crystal	space group	system	method	remark	result
imidazole adsorbed on 4H-SiC(0001), with one OH on each top Si atom	-	adsorbed without dissociation, 1.02/nm²	ωB97M-V//r2SCAN+rVV10	not checked against measurements; an idealized termination	adsorbate binding energy Eb (more negative = stronger binding) -0.51 eV
silanol-terminated SiO₂ (α-cristobalite, (101) face) with 4.9 single ≡Si–OH sites per nm²	-	C atom (in C6H19HfN4; bonded to 3 H and N; one of 2 alike) of the adsorbed product of the step O-Hf(NEtMe)3* + N2H4 → O-Hf(NEtMe)2(NHNH2)* + HNEtMe (earlier: Hf(NEtMe)4 binds at O-H and loses NEtMe as HNEtMe), surface coverage 0.61 nm⁻²	HSE06 ΔSCF on r2SCAN+rVV10 geometries	not checked against measurements; the product may have lower forms	XPS chemical shift of C 1s referenced to C bonded to 3 H and one N in TEMAHf vapor 0.14 eV
Si-O bond breaking by HCl(aq) in SiO₂ modeled as a SiF₃-OSi(OH)₃ cluster	-	associative mechanism, 3 additional explicit waters, preformed etchant complex at 1 mol/L	PBE0-D3(BJ)/SMD//B3LYP-D4	this method missed its lab check	ΔG‡ at 25 °C (maximum rise in G from the reactants or any prior minimum) 78.3 kJ/mol; log10 of the Eyring rate constant per bond (s⁻¹) at 25 °C and 1 M preassociated etchant -0.9
RhGa₃	Cmcm, #63	r²SCAN geometry, a < c < b setting	r2SCAN + SOC + Boltzmann transport with a constant relaxation time	the same calculation in r2SCAN missed its lab check on Hall coefficients for a constant mean free path	low-field ordinary Hall constant at 295 K for a field applied along the a direction (positive if hole-like) 5.32 ×10⁻¹⁰ m³/C; low-field Hall coefficient R0 for H ∥ b at T = 295 K 2.96 ×10⁻¹⁰ m³/C; weak-field ordinary Hall constant at 295 K for a c-axis field (positive if hole-like) 2.33 ×10⁻¹⁰ m³/C; directionally averaged low-field Hall coefficient R0 at T = 295 K 3.54 ×10⁻¹⁰ m³/C
beta-Ga₂O₃	C2/m, #12	substitutional As impurity at the O site (AsO), O site surrounded by 3 Ga atoms averaging 1.91 Å away, m_tot(q = +1) = 0 μB, m_tot(q = 0) = 1 μB, q = +1 not in its ground-state configuration	HISS	a lower electronic state was found; one charge is never the lowest (negative U); such values missed their lab check	E_rel (q = +1, from the q = 0 geometry) 1.91 eV
missing gallium atom near the interface of amorphous Al₂O₃ grown on amorphous InGaZnO₄	-	z = 0.4 Å into amorphous InGaZnO₄, with z = 0 at interface 1	TASK	one site in one model; a metastable level in HSE06; the glass itself may hold the carrier; the same calculation in HSE06 missed its lab check	ε(-2/-3) − E_VBM, a-InGaZnO₄ 0.40 eV
the reaction CCH2CH2C* → CCH2CHC* + H* on Ir(211)	-	-	RPBE//rev-vdW-DF2	-	activation barrier relative to the adsorbed reactant 1.08 eV
Si₄₀O₄₀N₁₈C₁₀H₁₄ model of amorphous SiOCN with 11 at.% hydrogen	-	reaction Si-C + HF → Si-F + H-C of one molecule with one Si-C bond, single representative site, bond length 1.88 Å, nearest neighbors 2 O, 1 N and 1 C for the attacked Si and 2 H and 2 Si for the leaving C, whose other bonds lie at 106°, 106° and 129° to the breaking bond	r2SCAN+rVV10	the glass is a bond-switching model	change in zero-point energy on forming the prereaction complex from the gas-phase molecule and the empty glass 0.08 eV; zero-point energy (ZPE) contribution to the transition state energy, referenced to the isolated molecule and the empty glass -0.04 eV; ZPE(products) − ZPE(free reactant molecule) − ZPE(empty glass) 0.16 eV
gas-phase dissociative electron attachment e⁻ + SiBr(NMe2) → SiBr⁻ + NMe2	-	-	ωB97M-V//ωB97X-D3(BJ)	not checked against measurements	thermochemical reaction threshold ΔE(0 K) 2.80 eV
AlN	-	substitutional C impurity at the Al site (CAl), charge +2, spin 1/2, about Cs symmetry, nucleus: Al with 4 N at 1.87 to 1.90 Å, 1.9 Å from the atom with the most spin	HSE06 hybrid DFT	-	quadrupole coupling constant CQ(²⁷Al) 5.43 MHz; asymmetry parameter η 0.25; integrated spin magnetization in the atom's Voronoi volume 0.003 electrons; s-projected spin magnetization within the atom's PAW sphere -0.003 electrons; p-orbital spin population in the atom's PAW sphere -0.005 electrons; atomic d spin population ρd (PAW sphere) 0.004 electrons
an isolated pair of neutral Ge and Rb atoms	-	lowest electronic state found, relative to the separate atoms	scalar-relativistic PBE0	not checked against measurements	interaction energy at a separation of 2.2 Å 1.503 eV; interaction energy at a separation of 2.4 Å 0.020 eV; interaction energy at a separation of 2.6 Å -0.844 eV
P at the coincidence interface of Mo(110) with β-Si3N4(0001)	-	one solute atom per 1.05 nm², matched at 15:2 surface cells, rotated by 19.5°, Si3N4 strained by 3.6% and 1.5%	GGA-PBEsol	the same calculation in r2SCAN missed its lab check; an idealized interface, with no sites tried inside the Si3N4; the fracture surfaces are metastable	Rice-Wang embrittlement energy per solute atom, signed negative for embrittlers and positive for cohesion enhancers, solute ending up on the Mo fracture surface -0.87 eV
boron atom replacing sulfur in a free-standing 2H-MoS₂ monolayer	-	-	rev-vdW-DF2	-	favoured charge state q for EF in the middle of the gap -1 e
V₂N	P3̄1m, #162	vacancy-mediated Co diffusion, substituting for V, as a complex with a vacant V site	r2SCAN meta-GGA	this method missed its lab check; a lower path may be missing	activation energy for diffusion with a frozen-in vacancy concentration 2.19 eV
C2 adsorbate on the Al₃Sc(111) slab with mixed Al–Sc termination and a pre-existing Al adlayer of 13.8 atoms/nm²	-	in-plane cell area 1.16 nm²	rev-vdW-DF2	-	minimum adsorbate–surface C–Al distance 1.95 Å; minimum adsorbate–surface C–Sc distance 2.26 Å; d(C–C) in the adsorbate 1.55 Å
H at an O vacancy site in amorphous In Ga oxide with In and Ga in the atomic ratio 2:1	-	17 electron-trapping sites sampled, Fermi level at the CBM	HSE06 hybrid DFT	a learned potential made the glass; not checked against measurements	proportion of sites with a stable charge of +1 100 %
O vacancy near the interface of the (001) face of monoclinic HfO₂ on amorphous SiO₂	-	1.5 Å into the monoclinic HfO2 from interface 1, total charge 0, reaction: the O vacancy + H2 → 2 H on its cations	HISS + transition-state theory with a kT/h prefactor	one path at one site in one model; the H2 is bound to the site; not checked against measurements	log10 of the ZPE-corrected reverse rate constant in s⁻¹ at 125 °C -6.8; log10 of the ZPE-corrected reverse rate constant in s⁻¹ at 400 °C 1.5
undercoordinated Si site (three C neighbors, one dangling bond) to which F has been added near the boundary between SiO₂ and 4H-SiC(11̄00)	-	depth 0.4 Å in 4H-SiC, interface 2	HISS	one site in one model; a nearby site is lower; a lower state of another sort isn't counted; the site was built around H, so may be tight; a lower structure may be missing; not checked against measurements	binding energy of F relative to a free F atom (positive if bound), charge state 0 before and after binding 6.34 eV
GaN	-	substitutional Mg impurity at the Ga site neighboring F in an interstitial position (Mg_Ga–Fᵢ), global-minimum configuration found for each charge state	HSE06 hybrid DFT	not checked against measurements	(-/2-) CTL above the VBM 1.39 eV; pressure coefficient of the (-1/-2) charge transition level with respect to the valence band edge -4 meV/GPa; pressure coefficient of EC − ε(-1/-2) 42 meV/GPa
SiH₃CH₃ adsorbate on NbSi₂(101̄2), Si-terminated	-	-	rev-vdW-DF2	this method missed its lab check on binding energies	Gibbs adsorption energy within the harmonic approximation at 200 °C and 10 Pa 0.35 eV; Gibbs adsorption energy within the harmonic approximation at 300 °C and 10 Pa 0.60 eV; Gibbs adsorption energy within the harmonic approximation at 400 °C and 10 Pa 0.85 eV
wurtzite GaN with Mg on 8.33% of the cation sites and Si on 8.33% of the cation sites	-	(0001) film at 0% biaxial strain, one quasi-random Ga40Mg4Si4N48 cell	r2SCAN meta-GGA	not checked against measurements	low-frequency dielectric constant for E ⊥ c, clamped cell 9.65; c-axis static dielectric constant, strain-clamped 10.69
Si-precovered Rh(111) (15.9 Si per nm²) with adsorbed RhCl	-	in-plane cell area 1.01 nm²	r2SCAN+rVV10//rev-vdW-DF2	the same calculation in rev-vdW-DF2 missed its lab check on clean surfaces; the slab's lower magnetic state isn't used	formation energy referenced to solid Rh and gas-phase HCl and H₂ -1.68 eV; change in adsorption energy relative to the clean surface (positive = weaker binding) -1.79 eV
clean α-Al₂O₃(0001) surface	-	surface Al atom (bonded to 6 O; 0.7 Å below the adsorbate-free surface's top heavy atom) beside reacted SiCl4 (split into Cl3Si (on Al and O) and Cl (on Al)), surface coverage 0.73 nm⁻²	HSE06 ΔSCF on r2SCAN+rVV10 geometries	its lab check passed, but had no case like this; other products may be lower	Al 2p3/2 binding energy shift relative to the substrate peak 0.19 eV
HfO₂/SiO₂/Si(001) stack with Al doping in the dielectric	-	O atom (bonded to 2 Si at 1.63 to 1.64 Å with an angle of 119°; 2.4 Å into the amorphous SiO2 from the SiO2/HfO2 interface nearest the channel's lower face) in a stack	PBEsol ΔSCF on HSE06 geometries	atoms' shifts narrowly missed their lab check; one small model of the interface	O 1s photoelectron peak shift in binding energy, zeroed at the mean line within the amorphous SiO₂ film on the channel's upper side 0.17 eV; initial-state term of the O 1s XPS chemical shift, measured from the mean peak position within the amorphous SiO₂ layer on the upper channel surface 0.25 eV; core-hole relaxation part of the O 1s chemical shift with respect to the interior average of the amorphous SiO₂ on the channel's upper surface -0.08 eV